Formula	Space group	Functional	Result
Ge3Si3C2	Pmm2	HSE06	heat of formation 0.41 eV per atom
Cu3As (copper(I) arsenide)	No. 221	rev-vdW-DF2	calculated E_gap 1.03 eV